First-principles data

| formula | symmetry | functional | resistivity at 300 K [μΩ cm] |
|---|---|---|---|
| Ag3 Au1 In2 | Amm2 | PBEsol | 7.2 |
| Ba1 Ge2 Si2 | P-3m1 | PBEsol | 19.4 |
| ZrNiCu4 | F-43m | PBEsol | 25.1 |
| Pd1 Pt1 Rh1 Sc1 | Pmmm | PBEsol | 15.6 |
| Ta1 W1 | P21/m | PBEsol | 7.1 |
| Ta2 Ti1 W1 | Fm-3m | r²SCAN | 21.8 |
| Ca1 Cu2 Sr1 | Fm-3m | PBEsol | 17.7 |
| D019 YAl3 | P63/mmc | r²SCAN | 15.7 |
| Mo1 N2 Zr1 | P312 | PBEsol | 64.7 |
| Au1 C2 Si1 Ti4 | P-6m2 | PBEsol | 40.8 |
| Rh6 V1 W1 | P-6m2 | PBEsol | 14.2 |
| Hf3 N6 Nb2 Zr1 | P-6m2 | r²SCAN | 56.7 |